Calculated properties

crystal  space group  method  result
BaZrMoN4  P21/m  DFT-r2SCAN  V$_{zz}$ at the Ba nucleus -21.1 ×10²¹ V/m²; asymmetry parameter of the electric field gradient at Ba 0.02; absolute value of the nuclear quadrupole coupling constant of barium 121 MHz; highest nuclear quadrupole resonance frequency of barium 60.3 MHz; V$_{zz}$ at the Zr nucleus -9.38 ×10²¹ V/m²; asymmetry parameter of the electric field gradient at Zr 0.19
Fe5 Ge1  No. 65  DFT-r2SCAN  CIE L* 78; a* value 2; b* (CIELAB color) 2; CIELAB chroma 3
Ce4 O4 S4 Ti1  No. 12  DFT-r2SCAN  plasma frequency 0.49 eV; RMS Fermi velocity 0.50 ×10⁵ m/s; figure of merit ρ$_{0λ}$ 130 ×10⁻¹⁶ Ω m²; ħω_p,min 0.19 eV; maximum Drude plasma frequency 0.75 eV; ρλ along the most favorable axis 71.3 ×10⁻¹⁶ Ω m²
Am1 O6 Ti2  No. 12  DFT-r2SCAN  average volume per atom 12 Å³/atom
Al3 Ca1 Ni2  No. 191  DFT-r2SCAN  Bader volume averaged over Ca sites 13.0 Å^3; Bader volume averaged over Ni sites 23.3 Å^3; Bader volume averaged over Al sites 12.0 Å^3
In1 Se1 Te2  No. 11  r2SCAN+rVV10  plasma frequency 6.26 eV; RMS Fermi velocity 15.6 ×10⁵ m/s; figure of merit ρ$_{0λ}$ 19.6 ×10⁻¹⁶ Ω m²; ħω_p,min 0.41 eV; maximum Drude plasma frequency 7.81 eV; ρλ along the most favorable axis 12.7 ×10⁻¹⁶ Ω m²
C3 Si3 Ti2 V4  No. 15  DFT-r2SCAN  g(E$_{F}$) 0.53 per eV per atom
Al3 Ir1 La3 Sn2  No. 189  DFT-r2SCAN  g(E$_{F}$) 0.27 per eV per atom
InVO2  C2/m  r2SCAN+U  elastic tensor component C$_{46}$ -7.9 GPa
Mg3Au4Al7  C2/m  DFT-r2SCAN  ε$_{1}$ at 633 nm -13; imaginary permittivity ε″ at 633 nm 24
Mn1 N2 Ni1  No. 122  DFT-r2SCAN  saturation magnetic polarisation J$_{s}$ 0.28 T; spin polarization ratio at the Fermi level 95 %
Ba1 Ca2 Ga2  No. 139  DFT-r2SCAN  ε$_{2}$^inter(0.5 eV) 49; ε$_{2}$^inter(0.75 eV) 24; ε$_{2}$^inter(1 eV) 22; ε$_{2}$^inter(1.25 eV) 18; ε$_{2}$^inter(1.5 eV) 17; ε$_{2}$^inter(2 eV) 14
Fr6OTe2  P-3m1  r2SCAN+rVV10  V$_{zz}$ at the Fr nucleus 24.5 ×10²¹ V/m²; asymmetry parameter of the electric field gradient at Fr 0.98; V$_{zz}$ at the O nucleus 1.28 ×10²¹ V/m²; asymmetry parameter of the electric field gradient at O 0.00; absolute value of the nuclear quadrupole coupling constant of oxygen 0.794 MHz; highest nuclear quadrupole resonance frequency of oxygen 0.238 MHz
Li1 Mo1 O6 P1  No. 60  DFT-r2SCAN  VB1–VB2 splitting 0.00 eV
Co1 I10 Y6  No. 2  r2SCAN+rVV10  heat of formation -1.4 eV atom⁻¹
2H-CrSe$_{2}$  -  r2SCAN+rVV10  Bader volume averaged over Cr sites 10.1 Å^3; Bader volume averaged over Se sites 25.3 Å^3